## Zn in the symmetric tilt Σ3(112)/[1-10] GB of fcc Cu, one solute atom per 0.63 nm²
r2SCAN results
remark: not checked against measurements
solute energy at the fracture surface, left in place after cleavage, relative to substitutional solution in bulk Cu (negative = segregates): -0.25 eV